Simulation summary

pristine TiN(100), reaction NiCp2 → Ni(C5H5)* + C5H5* (NiCp2 = bis(cyclopentadienyl)nickel), 1.16 nm² cell | RPBE//r²SCAN+rVV10 (remark: r2SCAN+rVV10 missed its lab check on barriers; from a constrained structure, not a true saddle; the adsorbed molecule has a nearly broken bond) | surface reaction barrier starting from the adsorbed state 0.28 eV
bare Ru(0001), reaction HfCl4 → HfCl3* + Cl* at a full inhibitor layer of butylphosphonic acid (bound by BuPO3H2 → PC4H10O3* + ½ H2; 5.7 per nm²), less one molecule per cell,, 1.57 nm² cell, gas at 10 Pa | transition-state theory on optB88-vdW//r²SCAN+rVV10 (remark: not checked against measurements; from a constrained structure, not a true saddle; the inhibitors move aside, over an unknown barrier; the reference layer relaxed to a lower form; the top may be a constrained point on the way into the layer; with estimated vibrations) | log₁₀ of the net reaction rate per surface site (s⁻¹) at 250 °C, side reactions ignored -14.7 | log₁₀ of the net reaction rate per surface site (s⁻¹) at 350 °C, side reactions ignored -12.4
Ru(cymene)(chd)-dosed a-HfO2, 6.7 OH/nm², i.e. O-H* + Ru(cymene)(chd) → O-Ru(cymene)(chd·H)*, reaction Ru(cymene)(chd·H)* + H2 → Ru(chd·H)(H2)* + cymene (with the co-reactant's H-H bond parted), 1.19 nm² cell, gas at 10 Pa | transition-state theory on ωB97M-V//r²SCAN+rVV10 (remark: not checked against measurements; a lower path may exist; a structure isn't fully relaxed; crowded by its periodic images; one patch of a glass that a learned potential made; the saddle may be that of another motion; with estimated vibrations) | log10(k/s⁻¹) from the adsorbed state at 250 °C -0.7
(2×1)-O/W(110) with 1/2 ML of O at 3-fold sites, reaction MoOCl4 → MoCl2* + O* + Cl* + Cl* (in which further bonds part too), 1.13 nm² cell | rev-vdW-DF2//r²SCAN+rVV10 (remark: not checked against measurements) | ΔE, separated reactants → adsorbed products -4.45 eV
amorphous SiO2 with 4.1 OH per nm², H2 adsorbed on a full inhibitor layer of octylphosphonic acid (bound by OctPO3H2 + OH* → PC8H18O3* + H2O; 4.1 per nm²), 1.45 nm² cell, gas at 10 Pa | transition-state theory on HSE06-D3(BJ)//r²SCAN+rVV10 (remark: r2SCAN+rVV10 missed its lab check on layers' densities and losses; one patch of a glass that a learned potential made; the reference surface relaxed to a lower form; the slab has a lower form) | log10 θeq of the intact molecule at 250 °C, neglecting reactions -8.5
bare (111) face of copper, reaction Ru(EtCp)2 → C14H17Ru* + H* (by C-H scission; Ru(EtCp)2 = bis(ethylcyclopentadienyl)ruthenium) at a full inhibitor layer of butanoic acid (bound by nPrCOOH → C4H7O2* + ½ H2; 6.1 per nm²), less one molecule per cell,, 1.48 nm² cell | r²SCAN+rVV10 (remark: an unconfirmed saddle; the inhibitors move aside, over an unknown barrier) | qB(reacting C, TS) from Bader charge analysis -0.16 e | qB(reacting H, TS) from Bader charge analysis -0.14 e
amorphous Al2O3 with 7.2 OH/nm², reaction O-[C4H12NSi]* + MoO2(acac)2 → O-MoO(acac)2(O[C4H12NSi])* (MoO2(acac)2 = bis(acetylacetonato)dioxomolybdenum) at a full inhibitor layer of bis(dimethylamino)dimethylsilane (bound by SiMe2(NMe2)2 + H* → SiC4H12N* + C2H7N; 1.8 per nm²), 1.11 nm² cell | r²SCAN+rVV10 (remark: one patch of a glass that a learned potential made; the slab has a lower form) | shorter active Si-O distance in the transition state 1.78 Å | max of the two reacting Si-O distances at the TS 1.83 Å | reacting Mo-O distance at the transition state 2.44 Å
(2×1)-O/Mo(110) with 1/2 ML of O at 3-fold sites, reaction HfCl4 → HfCl3* + Cl* at a full inhibitor layer of aniline (bound by aniline → C6H6N* + ½ H2; 3.9 per nm²), less one molecule per cell,, 1.82 nm² cell, gas at 10 Pa | transition-state theory on rev-vdW-DF2//r²SCAN+rVV10 (remark: not checked against measurements; from a constrained structure, not a true saddle; the product can fall back, so it assumes a further step that takes 1 s; the top may be a constrained point on the way into the layer; with estimated vibrations) | log₁₀ of the net reaction rate per surface site (s⁻¹) at 150 °C, side reactions ignored -4.1 | log₁₀ of the net reaction rate per surface site (s⁻¹) at 250 °C, side reactions ignored -5.9 | log₁₀ of the net reaction rate per surface site (s⁻¹) at 350 °C, side reactions ignored -7.1